Calculations on the (10$\bar{1}$0) Sc$_2$Pb surface [P6$_3$/mmc, hexagonal] (8.9 Å slab) with SevenNet-0 (machine-learned potential) yield a surface energy of 1.06 J/m².

Calculations on the (100) surface of W3Mo2 [C2/m] (6.5 Å film) with PBE yield a mean distance to the nearest neighbour of 2.617 Å, a distance between the film's outermost nuclei of 4.869 Å and a shortest distance between two atoms of 2.590 Å.

With PW91, we obtain for Bi substituting for Si in Co4SiGe3 [R3] (1 in 4) (remark: doubtful: it includes the strain energy of another functional's geometry) a substitution energy of 3.00 eV.

Calculations on $\mathrm{Si_{Ge}}^{×}$ in GeSi$_2$N$_4$ [I$\bar{4}$2d, tetragonal] (28 atoms per supercell) with HSE06 yield a calculated widest gap near the Fermi level of 4.649 eV and a calculated gap between filled and empty levels of 4.649 eV.